Relaxed structures from a DFT study of interstitial N at the 30° Shockley partial in C (Fd-3m)

They can include metastable forms and reference structures, such as a clean host or a free molecule. Learned potentials proposed many of the starting structures, and made any amorphous part.

The defect in the dipole's cell (C576N, charge -3), relaxed in r2SCAN:
577
Lattice="13.4648 -12.3769 0.6472 12.7765 12.3769 -0.4994 0 0 10.0687" pbc="T T T"
C 7.852 5.915 -0.192
C 10.808 3.849 -0.067
C 12.262 4.367 -0.052
C 16.618 4.385 -0.069
C 12.251 5.909 -0.064
C 16.607 5.917 -0.081
C 9.324 6.427 -0.128
C 13.706 6.423 -0.055
C 18.053 6.437 -0.119
C 9.336 7.976 -0.122
C 10.809 8.487 -0.061
C 9.399 1.779 -0.03
C 13.775 1.799 0.011
C 10.845 2.307 -0.023
C 15.211 2.321 -0.008
C 15.178 3.861 -0.043
C 13.714 7.963 -0.041
C 15.166 8.473 -0.044
C 10.845 10.033 -0.019
C 15.19 10.011 -0.008
C 12.32 10.546 0.02
C 8.122 -0.301 0.143
C 12.403 -0.265 0.089
C 9.513 0.232 0.083
C 13.836 0.254 0.069
C 11.031 -2.331 0.172
C 8.15 -1.857 0.219
C 21.369 -0.47 0.213
C 6.738 -3.939 0.323
C 6.738 -2.453 0.314
C 19.849 -2.314 0.319
C 5.279 -4.425 0.382
C 19.835 -3.863 0.359
C 21.358 -1.9 0.388
C 3.85 -1.858 0.471
C 3.885 -0.282 0.562
C 2.502 0.25 0.624
C 2.628 1.813 0.743
C 25.86 -0.263 0.761
C 24.427 0.267 0.783
C 4.131 2.315 0.805
C 4.162 3.861 0.863
C 21.657 2.365 1.031
C 21.682 3.902 1.024
C 5.644 4.358 0.971
C 7.118 6.445 1.032
C 7.182 1.744 1.148
C 8.602 3.841 1.126
C 18.783 4.423 1.128
C 18.78 5.939 1.118
C 6.029 -0.436 1.207
C 20.194 1.952 1.2
C 8.636 2.294 1.18
C 17.374 2.345 1.218
C 12.999 3.854 1.218
C 17.348 3.883 1.181
C 10.066 4.364 1.166
C 14.445 4.372 1.213
C 10.056 5.912 1.151
C 14.433 5.91 1.201
C 11.52 6.426 1.186
C 15.881 6.426 1.187
C 11.53 7.971 1.201
C 15.886 7.957 1.196
C 12.995 8.482 1.224
C 14.583 -0.257 1.336
C 11.662 0.248 1.337
C 16.014 0.267 1.314
C 11.591 1.792 1.262
C 15.948 1.813 1.255
C 13.034 2.313 1.255
C 13.028 10.025 1.266
C 14.487 10.538 1.275
C 11.735 -10.544 1.388
C 13.199 -10.031 1.39
C 13.239 -8.487 1.435
C 13.243 -3.863 1.45
C 13.209 -2.321 1.415
C 10.296 -1.82 1.429
C 14.653 -1.802 1.405
C 10.233 -0.277 1.366
C 18.903 -0.199 1.375
N 21.299 -0.032 1.443
C 7.352 0.199 1.361
C 10.35 -7.962 1.482
C 14.703 -7.978 1.45
C 10.357 -6.429 1.492
C 14.717 -6.433 1.47
C 11.806 -5.916 1.47
C 16.181 -5.922 1.499
C 11.796 -4.379 1.462
C 16.175 -4.372 1.489
C 8.893 -3.884 1.509
C 17.639 -3.85 1.523
C 8.869 -2.35 1.477
C 17.619 -2.297 1.478
C 19.096 -1.748 1.507
C 19.116 -6.454 1.611
C 7.457 -5.932 1.572
C 7.454 -4.414 1.568
C 6.011 -1.907 1.559
C 20.589 -4.367 1.668
C 4.556 -3.912 1.663
C 4.572 -2.39 1.677
C 20.132 0.534 1.748
C 22.069 -3.86 1.769
C 22.093 -2.3 1.793
C 4.739 0.214 1.797
C 23.577 -1.804 1.886
C 1.779 -0.271 1.861
C 0.357 0.259 1.894
C 23.677 -0.238 2.029
C 4.866 1.764 2.059
C 22.312 0.378 2.272
C 22.389 1.912 2.271
C 6.388 2.249 2.3
C 6.384 3.823 2.277
C 7.856 4.355 2.345
C 20.956 4.435 2.313
C 7.853 5.918 2.325
C 19.481 2.506 2.423
C 10.807 3.849 2.449
C 19.488 3.973 2.389
C 16.617 4.388 2.449
C 16.608 5.919 2.436
C 9.322 6.433 2.388
C 18.054 6.44 2.399
C 9.331 7.989 2.399
C 9.392 1.777 2.491
C 13.776 1.801 2.528
C 18.08 1.867 2.49
C 10.843 2.305 2.495
C 15.21 2.323 2.509
C 15.178 3.863 2.474
C 12.262 4.367 2.464
C 12.251 5.91 2.452
C 13.707 6.424 2.461
C 13.716 7.965 2.474
C 10.805 8.494 2.454
C 15.171 8.475 2.471
C 10.835 10.043 2.501
C 15.203 10.016 2.505
C 12.314 10.549 2.537
C 13.909 -10.551 2.632
C 12.409 -0.264 2.605
C 16.716 -0.239 2.605
C 9.475 0.235 2.612
C 13.84 0.256 2.585
C 18.095 0.29 2.573
C 11.046 -9.993 2.693
C 15.385 -10.037 2.656
C 11.075 -8.464 2.722
C 15.425 -8.494 2.708
C 12.525 -7.962 2.708
C 12.535 -6.426 2.724
C 13.989 -5.915 2.725
C 13.979 -4.375 2.717
C 11.065 -3.868 2.722
C 15.432 -3.859 2.726
C 11.034 -2.329 2.688
C 15.397 -2.316 2.687
C 8.127 -1.838 2.74
C 12.469 -1.808 2.663
C 16.843 -1.787 2.693
C 8.032 -0.305 2.67
C 16.902 -7.99 2.755
C 8.185 -6.43 2.809
C 16.915 -6.437 2.774
C 9.632 -5.916 2.765
C 18.385 -5.923 2.835
C 9.624 -4.388 2.755
C 18.385 -4.357 2.819
C 6.719 -3.896 2.844
C 6.706 -2.352 2.834
C 5.276 -4.414 2.9
C 19.86 -3.824 2.883
C 19.867 -2.244 2.864
C 3.885 -1.858 2.985
C 21.39 -1.745 3.088
C 3.991 -0.302 3.066
C 2.551 0.245 3.121
C 25.857 -0.26 3.279
C 24.433 0.275 3.317
C 20.211 0.504 3.325
C 2.641 1.81 3.253
C 4.137 2.308 3.316
C 4.166 3.86 3.376
C 21.562 -0.163 3.456
C 21.668 2.443 3.542
C 5.645 4.359 3.486
C 7.119 6.448 3.548
C 20.228 1.969 3.623
C 8.599 3.839 3.643
C 21.681 3.944 3.552
C 18.775 5.949 3.649
C 7.16 1.736 3.675
C 8.629 2.288 3.7
C 17.361 2.354 3.744
C 12.998 3.855 3.734
C 17.341 3.891 3.708
C 10.065 4.362 3.681
C 14.444 4.373 3.73
C 18.776 4.44 3.663
C 10.056 5.91 3.665
C 14.433 5.91 3.718
C 11.521 6.425 3.7
C 15.88 6.425 3.705
C 11.533 7.97 3.714
C 15.885 7.955 3.714
C 12.998 8.48 3.738
C 18.928 -0.185 3.819
C 11.664 0.248 3.846
C 15.993 0.269 3.846
C 11.592 1.793 3.777
C 15.938 1.817 3.78
C 13.034 2.313 3.772
C 13.032 10.023 3.778
C 14.494 10.537 3.786
C 11.746 -10.533 3.914
C 13.205 -10.026 3.911
C 13.207 -2.32 3.934
C 10.297 -1.82 3.941
C 14.648 -1.801 3.925
C 10.238 -0.275 3.874
C 14.572 -0.255 3.865
C 7.278 0.2 3.943
C 13.241 -8.483 3.954
C 14.705 -7.974 3.968
C 10.354 -7.944 4.003
C 10.36 -6.419 4.012
C 14.718 -6.43 3.988
C 11.808 -5.91 3.989
C 16.182 -5.918 4.016
C 11.797 -4.376 3.98
C 16.175 -4.369 4.005
C 8.893 -3.882 4.02
C 13.242 -3.861 3.968
C 17.639 -3.843 4.04
C 8.87 -2.348 3.988
C 17.609 -2.29 3.995
C 19.078 -1.732 4.022
C 19.118 -6.451 4.126
C 7.456 -5.927 4.085
C 7.453 -4.412 4.076
C 20.592 -4.36 4.187
C 4.551 -3.915 4.186
C 4.563 -2.397 4.213
C 5.986 -1.903 4.169
C 22.073 -3.864 4.293
C 22.101 -2.311 4.35
C 23.595 -1.81 4.423
C 1.795 -0.272 4.363
C 4.662 0.22 4.38
C 0.376 0.258 4.396
C 5.974 -0.431 4.535
C 23.692 -0.242 4.57
C 4.846 1.774 4.587
C 22.25 0.319 4.682
C 22.354 1.88 4.749
C 6.382 2.26 4.821
C 6.382 3.826 4.795
C 20.956 4.439 4.834
C 7.853 5.916 4.84
C 19.522 2.394 4.918
C 19.509 3.926 4.899
C 7.856 4.355 4.861
C 9.326 6.426 4.902
C 18.05 6.443 4.92
C 9.339 7.976 4.913
C 9.4 1.779 5.004
C 13.771 1.801 5.047
C 18.106 1.847 4.997
C 10.846 2.307 5.011
C 15.205 2.324 5.029
C 10.809 3.848 4.965
C 15.175 3.864 4.993
C 12.263 4.367 4.98
C 16.613 4.39 4.969
C 12.253 5.908 4.968
C 16.605 5.92 4.956
C 13.707 6.422 4.978
C 13.717 7.962 4.99
C 10.815 8.484 4.97
C 15.168 8.472 4.988
C 10.857 10.028 5.017
C 15.193 10.011 5.023
C 13.92 -10.551 5.145
C 12.401 -0.264 5.125
C 16.756 -0.239 5.109
C 9.513 0.233 5.118
C 13.831 0.256 5.106
C 18.189 0.304 5.068
C 12.332 10.544 5.051
C 11.038 -10.01 5.204
C 15.392 -10.038 5.17
C 11.069 -8.471 5.239
C 15.429 -8.494 5.223
C 12.523 -7.966 5.225
C 12.534 -6.426 5.241
C 13.989 -5.915 5.243
C 13.979 -4.374 5.234
C 11.063 -3.866 5.24
C 15.433 -3.857 5.244
C 11.031 -2.328 5.207
C 15.397 -2.313 5.204
C 12.466 -1.808 5.181
C 16.846 -1.784 5.21
C 8.122 -0.299 5.178
C 16.903 -7.992 5.271
C 8.18 -6.422 5.331
C 16.915 -6.438 5.29
C 9.63 -5.912 5.285
C 9.621 -4.384 5.274
C 18.382 -4.359 5.334
C 6.738 -2.452 5.349
C 8.149 -1.856 5.253
C 18.385 -5.924 5.351
C 5.278 -4.421 5.419
C 6.737 -3.937 5.359
C 19.855 -3.828 5.398
C 19.852 -2.249 5.382
C 3.852 -1.858 5.504
C 21.379 -1.77 5.608
C 3.888 -0.282 5.594
C 2.509 0.25 5.654
C 25.889 -0.264 5.783
C 24.476 0.264 5.816
C 2.632 1.814 5.776
C 4.132 2.316 5.838
C 21.514 -0.206 5.891
C 4.163 3.862 5.896
C 21.667 2.406 6.047
C 5.644 4.359 6.003
C 21.681 3.925 6.063
C 7.119 6.441 6.062
C 6.029 -0.435 6.242
C 7.182 1.745 6.182
C 20.226 1.922 6.169
C 8.636 2.295 6.213
C 8.603 3.839 6.159
C 17.346 3.886 6.219
C 10.068 4.359 6.197
C 14.444 4.372 6.249
C 18.782 4.426 6.168
C 10.06 5.902 6.18
C 14.433 5.91 6.237
C 18.778 5.942 6.16
C 11.524 6.42 6.217
C 15.881 6.426 6.224
C 11.539 7.962 6.231
C 15.886 7.958 6.231
C 11.591 1.793 6.297
C 15.944 1.814 6.292
C 13.033 2.313 6.291
C 17.371 2.348 6.254
C 12.998 3.854 6.253
C 13.001 8.477 6.256
C 13.039 10.02 6.297
C 14.495 10.536 6.307
C 11.757 -10.541 6.421
C 13.211 -10.028 6.423
C 14.649 -1.801 6.442
C 10.233 -0.275 6.402
C 14.578 -0.256 6.375
C 18.891 -0.2 6.357
C 7.352 0.2 6.396
C 11.662 0.249 6.373
C 16.006 0.269 6.353
C 13.244 -8.485 6.469
C 10.353 -7.954 6.519
C 14.706 -7.976 6.484
C 10.358 -6.424 6.529
C 14.718 -6.432 6.504
C 11.807 -5.913 6.506
C 16.181 -5.921 6.532
C 11.796 -4.377 6.497
C 16.173 -4.372 6.522
C 8.892 -3.881 6.545
C 13.242 -3.861 6.485
C 8.868 -2.347 6.512
C 13.208 -2.321 6.451
C 17.603 -2.3 6.511
C 10.296 -1.819 6.464
C 19.06 -1.75 6.541
C 20.216 0.445 6.486
C 19.117 -6.454 6.643
C 7.455 -5.927 6.612
C 7.452 -4.41 6.606
C 17.635 -3.849 6.557
C 6.011 -1.907 6.594
C 20.594 -4.372 6.699
C 4.556 -3.911 6.699
C 4.573 -2.389 6.713
C 22.08 -3.884 6.798
C 22.114 -2.339 6.843
C 4.739 0.214 6.832
C 23.62 -1.829 6.924
C 1.792 -0.272 6.891
C 0.381 0.256 6.922
C 23.756 -0.262 7.038
C 22.373 0.27 7.062
C 4.867 1.764 7.094
C 22.393 1.852 7.228
C 6.389 2.249 7.334
C 6.384 3.821 7.31
C 20.959 4.427 7.346
C 19.507 2.448 7.423
C 19.502 3.939 7.411
C 7.856 4.351 7.378
C 7.854 5.908 7.356
C 9.329 6.413 7.413
C 18.054 6.439 7.436
C 9.344 7.95 7.42
C 9.392 1.778 7.525
C 18.098 1.849 7.511
C 10.843 2.305 7.53
C 15.212 2.321 7.546
C 10.807 3.848 7.484
C 15.179 3.862 7.511
C 12.262 4.366 7.499
C 16.619 4.385 7.485
C 12.252 5.908 7.487
C 16.608 5.918 7.473
C 13.707 6.423 7.497
C 13.718 7.963 7.509
C 10.818 8.474 7.484
C 15.172 8.475 7.506
C 10.862 10.017 7.53
C 15.205 10.016 7.541
C 12.409 -0.264 7.642
C 16.737 -0.242 7.633
C 9.475 0.236 7.648
C 13.841 0.256 7.623
C 18.131 0.287 7.582
C 13.777 1.8 7.564
C 12.333 10.54 7.567
C 13.919 -10.552 7.664
C 11.052 -10.018 7.709
C 15.389 -10.037 7.69
C 15.427 -8.495 7.742
C 12.524 -7.968 7.741
C 11.034 -2.329 7.724
C 15.396 -2.317 7.722
C 12.469 -1.809 7.699
C 16.842 -1.79 7.728
C 8.032 -0.304 7.706
C 11.073 -8.477 7.752
C 16.902 -7.992 7.789
C 8.185 -6.434 7.846
C 12.533 -6.429 7.758
C 16.914 -6.44 7.807
C 9.632 -5.918 7.801
C 13.988 -5.917 7.76
C 9.623 -4.388 7.791
C 13.978 -4.376 7.752
C 18.382 -4.367 7.85
C 11.065 -3.868 7.757
C 15.432 -3.86 7.761
C 8.126 -1.837 7.775
C 18.384 -5.929 7.868
C 5.276 -4.414 7.937
C 6.718 -3.895 7.88
C 19.857 -3.843 7.909
C 6.705 -2.351 7.87
C 19.863 -2.272 7.883
C 3.886 -1.857 8.021
C 21.412 -1.807 8.071
C 3.991 -0.301 8.102
C 21.641 -0.237 8.227
C 2.552 0.245 8.158
C 20.302 0.41 8.197
C 25.888 -0.267 8.3
C 24.484 0.254 8.326
C 2.642 1.808 8.288
C 4.136 2.307 8.351
C 4.165 3.857 8.41
C 21.681 2.379 8.542
C 5.644 4.355 8.519
C 20.266 1.882 8.597
C 21.688 3.906 8.571
C 7.117 6.434 8.578
C 7.158 1.736 8.709
C 8.628 2.288 8.734
C 8.598 3.838 8.678
C 17.35 3.879 8.739
C 10.065 4.36 8.717
C 18.787 4.415 8.69
C 10.058 5.906 8.701
C 18.781 5.935 8.679
C 11.522 6.422 8.737
C 15.88 6.424 8.74
C 15.885 7.955 8.75
C 19.005 -0.217 8.81
C 11.592 1.792 8.812
C 15.95 1.811 8.813
C 13.034 2.312 8.807
C 17.378 2.34 8.774
C 12.999 3.854 8.77
C 14.445 4.371 8.765
C 14.433 5.909 8.754
C 11.535 7.965 8.751
C 12.998 8.479 8.775
C 13.034 10.022 8.815
C 14.493 10.537 8.824
C 11.752 -10.551 8.937
C 13.206 -10.03 8.941
C 10.238 -0.276 8.908
C 14.584 -0.258 8.899
C 11.665 0.248 8.882
C 16.015 0.265 8.877
C 13.241 -8.488 8.987
C 10.353 -7.962 9.033
C 14.704 -7.977 9.002
C 10.358 -6.429 9.044
C 14.717 -6.433 9.022
C 11.806 -5.916 9.023
C 16.181 -5.922 9.05
C 11.796 -4.379 9.015
C 16.174 -4.373 9.039
C 13.243 -3.863 9.003
C 8.87 -2.349 9.023
C 13.209 -2.322 8.969
C 17.615 -2.299 9.021
C 10.298 -1.82 8.976
C 14.652 -1.802 8.96
C 19.089 -1.762 9.045
C 7.278 0.201 8.978
C 7.457 -5.934 9.119
C 7.453 -4.415 9.111
C 8.893 -3.884 9.055
C 17.638 -3.852 9.072
C 19.115 -6.46 9.16
C 20.589 -4.388 9.213
C 4.551 -3.916 9.221
C 4.562 -2.397 9.249
C 5.985 -1.902 9.205
C 22.086 -3.917 9.291
C 22.117 -2.412 9.307
C 23.615 -1.842 9.43
C 1.791 -0.272 9.404
C 4.66 0.219 9.416
C 0.369 0.256 9.435
C 23.737 -0.275 9.536
C 22.328 0.218 9.478
C 5.973 -0.43 9.571
C 4.845 1.773 9.623
C 22.352 1.801 9.75
C 6.381 3.824 9.831
C 6.381 2.26 9.855
C 19.521 3.894 9.922
C 7.855 4.354 9.898
C 20.963 4.41 9.86
C 18.124 1.83 10.027
C 19.536 2.345 9.952
C 16.79 -0.245 10.141
C 18.25 0.298 10.1
C 13.914 -10.554 10.18
C 11.027 -10.035 10.228
C 15.388 -10.04 10.206
C 15.405 -2.314 10.238
C 12.467 -1.809 10.215
C 16.861 -1.787 10.241
C 11.062 -8.488 10.269
C 15.426 -8.498 10.258
C 12.519 -7.974 10.258
C 16.9 -7.996 10.306
C 12.531 -6.432 10.275
C 16.912 -6.445 10.324
C 9.63 -5.921 10.317
C 13.988 -5.919 10.277
C 9.621 -4.389 10.307
C 13.979 -4.376 10.269
C 11.063 -3.869 10.274
C 15.435 -3.859 10.278
C 8.184 -6.438 10.361
C 18.378 -5.936 10.386
C 18.376 -4.381 10.368
